DFT results

At the RPBE on r2SCAN geometries level, interstitial Ir in RhSi in Pnma (remark: not checked against measurements; it pushes an atom of Rh off its site) shows a dissolution energy of Ir, referenced to bulk Ir of 2.67 eV.
According to DD-PBE0 on r2SCAN geometries, interstitially incorporated Zn in amorphous WO₃ (charge +2, Fermi level at mid-gap, mean over cells' lowest sites) (remark: not checked against measurements; a learned potential made the glass; the glass settled further in some cells) has a solution energy relative to a free Zn atom of -6.31 eV.
At the optB86b-vdW on r2SCAN geometries level, Sb replacing Si in WSi₂ in I4/mmm (rich limits set by the pure elements or spontaneous vacancies, ignoring other compounds) (remark: not checked against measurements; may not be converged with the cell's size) shows a solution energy of Sb under W-rich conditions, relative to bulk Sb of 2.13 eV and a solution energy of Sb under Si-rich conditions, relative to bulk Sb of 2.59 eV.
At the r2SCAN meta-GGA level, Be replacing Au in AuAl₂ in Fm3̄m (rich limits set by the pure elements or spontaneous vacancies, ignoring other compounds) (remark: not checked against measurements) shows a solution energy of Be under Au-rich conditions, relative to bulk Be of 1.74 eV and a solution energy of Be under Al-rich conditions, relative to bulk Be of 0.28 eV.
At the r2SCAN meta-GGA level, Ta replacing Si in Pd₂Si in P6̄2m (the lowest of the inequivalent sites) (remark: not checked against measurements) shows a defect formation energy of dissolved Ta, chemical potentials fixed by bulk Ta and bulk Si of 1.80 eV.
At the r2SCAN meta-GGA level, Ga replacing Mo in MoP in P6̄m2 (remark: not checked against measurements) shows a defect formation energy of dissolved Ga, chemical potentials fixed by bulk Ga and bulk Mo of 3.60 eV.
According to PBEsol on rescaled r2SCAN geometries, an interstitial F atom in RuTi in Pm3̄m (most stable site, F next to 2 Ru and 4 Ti, F taken from F2 gas) (remark: not checked against measurements) has an E_sol (no ZPE) of 0.95 eV and an E_sol incl. r2SCAN ZPE of 0.98 eV.
At the PBEsol on r2SCAN geometries level, Sb replacing Al in Mo₃Al in Pm3̄n (remark: not checked against measurements) shows a defect formation energy of dissolved Sb, chemical potentials fixed by bulk Sb and bulk Al of 1.05 eV.
At the PBEsol on rescaled r2SCAN geometries level, H bound to the Ta vacancy in Ta₄N₅ in I4/m (H next to 1 N, including the vacancy's formation, H taken from H2 gas, removed Ta referred to the pure element) (remark: not checked against measurements) shows an E_sol (no ZPE) of 2.97 eV and an E_sol incl. r2SCAN ZPE of 3.14 eV.
According to r2SCAN+rVV10 on rescaled r2SCAN geometries, an interstitial Br atom in Ni₃Si in Pm3̄m (most stable site, Br takes a site of Si and pushes that atom out, Br next to 10 Ni, one Si atom moved from its own site to a site of Ni, host Ni displaced off the lattice sites, Br taken from HBr with release of H2) (remark: not checked against measurements; the small cell strains the interstitial, raising its energy) has an E_sol (no ZPE) of 8.25 eV and an E_sol incl. r2SCAN ZPE of 8.26 eV.
According to RPBE on rescaled r2SCAN geometries, Cl bound to the Si vacancy in TaSi₂ in P6₂22 (Cl next to 5 Ta and 7 Si, including the vacancy's formation, Cl taken from Cl2 gas, removed Si referred to the pure element) (remark: not checked against measurements) has an E_sol (no ZPE) of 3.16 eV and an E_sol incl. r2SCAN ZPE of 3.19 eV.
According to r2SCAN+rVV10 on r2SCAN geometries, an extra Y atom in hydrogenated amorphous silicon, with 10% H (charge +3, Fermi level at mid-gap, mean over cells' lowest sites) (remark: not checked against measurements; a learned potential made the glass; the glass settled further in some cells) has an E_sol (ref. bulk Y) of -0.42 eV and a solution energy relative to a free Y atom of -4.76 eV.
At the PBE0-D3(BJ) on r2SCAN+rVV10 geometries level, one H2O molecule in glassy In₂O₃ (at one cell's lowest site, centred 2.22 Å from the nearest atom of the undisturbed glass, closest contact H to O 1.37 Å) (remark: not checked against measurements; a learned potential made the glass; for the intact gas, which may also react with the glass) shows an E_sol (vs. free gas, < 0 if bound) of -1.04 eV.
According to RPBE on r2SCAN geometries, Nb on Ti's site in TiN in Fm-3m (remark: not checked against measurements) has a defect formation energy of dissolved Nb, chemical potentials fixed by bulk Nb and bulk Ti of 1.46 eV.
At the r2SCAN meta-GGA level, interstitially incorporated Ru in amorphous La₂O₃ (charge +4, Fermi level at mid-gap, mean over cells' lowest sites) (remark: not checked against measurements; a learned potential made the glass; the glass settled further in some cells) shows an E_sol (ref. bulk Ru) of 1.86 eV.
According to PBEsol on r2SCAN geometries, Fe replacing Al in Ta₂AlC in P6₃/mmc (remark: not checked against measurements) has a defect formation energy of dissolved Fe, chemical potentials fixed by bulk Fe and bulk Al of 1.27 eV.
According to r2SCAN+rVV10 on r2SCAN geometries, interstitially incorporated Ag in amorphous La₂Si₂O₇ (charge +2, Fermi level at mid-gap, mean over cells' lowest sites) (remark: not checked against measurements; a learned potential made the glass; the glass settled further in some cells) has an E_sol (ref. bulk Ag) of 2.81 eV and a solution energy relative to a free Ag atom of -0.37 eV.
At the PBEsol on r2SCAN geometries level, an interstitial W atom in NiSi₂ in Fm3̄m (remark: not checked against measurements) shows a dissolution energy of W, referenced to bulk W of 0.75 eV.
According to PBEsol on r2SCAN geometries, Bi replacing Si in Mo₃Si in Pm3̄n (rich limits set by the pure elements or spontaneous vacancies, ignoring other compounds) (remark: not checked against measurements) has a solution energy of Bi under Mo-rich conditions, relative to bulk Bi of 2.27 eV and a solution energy of Bi under Si-rich conditions, relative to bulk Bi of 3.75 eV.
At the PBEsol on r2SCAN geometries level, interstitially incorporated Y in amorphous Si₃N₄ (charge +2, Fermi level at mid-gap, mean over cells' lowest sites) (remark: not checked against measurements; a learned potential made the glass; the guest binds to a flaw of the glass in some cells; charge or spin leaves the guest in some cells; the glass settled further in some cells) shows an E_sol (ref. bulk Y) of -0.93 eV.
At the r2SCAN meta-GGA level, an interstitial Ir atom in HfN in Fm3̄m (remark: not checked against measurements; it pushes an atom of N off its site) shows a dissolution energy of Ir, referenced to bulk Ir of 8.84 eV.
At the optB86b-vdW on r2SCAN geometries level, an interstitial Cr atom in Ni₂Si in Pnma (remark: not checked against measurements; it pushes an atom of Ni off its site) shows a dissolution energy of Cr, referenced to bulk Cr of 3.70 eV.
According to r2SCAN meta-GGA, Ag replacing Ir in IrSi in Pnma (rich limits set by the pure elements or spontaneous vacancies, ignoring other compounds) (remark: not checked against measurements) has a solution energy of Ag under Ir-rich conditions, relative to bulk Ag of 1.55 eV and a solution energy of Ag under Si-rich conditions, relative to bulk Ag of 0.09 eV.
At the RPBE on r2SCAN geometries level, Bi replacing Al in PtAl₂ in Fm3̄m (rich limits set by the pure elements or spontaneous vacancies, ignoring other compounds) (remark: not checked against measurements) shows a solution energy of Bi under Pt-rich conditions, relative to bulk Bi of 0.54 eV and a solution energy of Bi under Al-rich conditions, relative to bulk Bi of 1.85 eV.
At the r2SCAN meta-GGA level, Ga replacing Al in OsAl in Pm3̄m (rich limits set by the pure elements or spontaneous vacancies, ignoring other compounds) (remark: not checked against measurements) shows a solution energy of Ga under Os-rich conditions, relative to bulk Ga of 0.10 eV and a solution energy of Ga under Al-rich conditions, relative to bulk Ga of 0.99 eV.
According to RPBE on r2SCAN geometries, Ag replacing C in Ti₃SiC₂ in P6₃/mmc (remark: not checked against measurements) has a solution energy of Ag relative to bulk Ag and diamond of 6.22 eV.
At the RPBE on r2SCAN geometries level, a Sc substitutional in Rh in Fm3̄m (remark: not checked against measurements) shows a dissolution energy of Sc, referenced to bulk Sc of -2.03 eV.
According to RPBE on r2SCAN geometries, Al replacing N in TaN in P6̄2m (rich limits set by the pure elements or spontaneous vacancies, ignoring other compounds) (remark: not checked against measurements; may not be converged with the cell's size) has a solution energy of Al under Ta-rich conditions, relative to bulk Al of 6.02 eV and a solution energy of Al under N-rich conditions, relative to bulk Al of 7.99 eV.
According to RPBE on r2SCAN geometries, Li replacing Hf in HfB₂ in P6/mmm (rich limits set by the pure elements or spontaneous vacancies, ignoring other compounds) (remark: not checked against measurements; may not be converged with the cell's size) has a solution energy of Li under Hf-rich conditions, relative to bulk Li of 2.44 eV and a solution energy of Li under B-rich conditions, relative to bulk Li of -0.49 eV.
According to PBEsol on r2SCAN geometries, interstitially incorporated Pd in amorphous TiB₂ (relaxed from the largest voids, mean over sites) (remark: not checked against measurements; a learned potential made the glass; the glass settled further at some sites; an estimate, as the glass settled further at some sites) has an E_sol (ref. bulk Pd) of -0.46 eV.
At the RPBE on rescaled r2SCAN geometries level, B bound to the Ta vacancy in Ta₂N in P3̄1m (B next to 5 Ta and 2 N, including the vacancy's formation, B taken from α-rhombohedral B, removed Ta referred to the pure element) (remark: not checked against measurements; a site further from the vacancy may bind it more) shows an E_sol (no ZPE) of 2.35 eV.
At the PBEsol on r2SCAN geometries level, Ni on Ti's site in Ti2AlC in P63/mmc (remark: not checked against measurements) shows a defect formation energy of dissolved Ni, chemical potentials fixed by bulk Ni and bulk Ti of 2.46 eV.